formula & space group & method & ratio of absorption cross-section to particle volume for a small sphere suspended in water at wavelengths of 400 to 700 nm [μm²/μm³] & ratio of absorption cross-section to particle volume for a small sphere suspended in water at wavelengths of 700 to 1350 nm [μm²/μm³] \\
\hline
Ni$_{2}$SnSb & P$\bar{6}$m2, #187 & r2SCAN & 15 & 6.2 \\
BaSr$_{2}$CaPt & P4/mmm, #123 & r2SCAN & 48 & 7.3 \\
Sc$_{3}$Ni$_{8}$Zn & R3m, #160 & r2SCAN & 17 & 3.8 \\
Ga$_{12}$Al$_{6}$Ge & R$\bar{3}$, #148 & r2SCAN & 6.5 & 1.4 \\
Nb$_{5}$Al$_{4}$ & P6$_{3}$/mcm, #193 & r2SCAN & 14 & 4.5 \\
NiIrCu2 & C2/m & r2SCAN & 14 & 3.2 \\
SrLaSn & P6$_{3}$/mmc, #194 & r2SCAN & 16 & 7.0 \\
Mg2Au3Sn & P4/mmm & r2SCAN & 9.8 & 2.1 \\
Ti$_{2}$Ta$_{2}$C$_{3}$ & C2/m, #12 & r2SCAN & 15 & 5.5 \\
SrLaPt2As2 & P-3m1 & r2SCAN & 18 & 6.2 \\
WRuAl & Cmcm, #63 & r2SCAN & 9.1 & 5.2 \\
YRuAl5 & P4/mmm & r2SCAN & 17 & 6.5 \\
ScMg3Pd4 & P4/mmm & r2SCAN & 26 & 4.2 \\
Au$_{4}$InBi & F$\bar{4}$3m, #216 & r2SCAN & 11 & 6.2 \\
Y$_{4}$Ru$_{3}$Pd & P4/mmm, #123 & r2SCAN & 20 & 6.3 \\
LaRhIrP$_{2}$ & P4/nmm, #129 & r2SCAN & 15 & 6.7 \\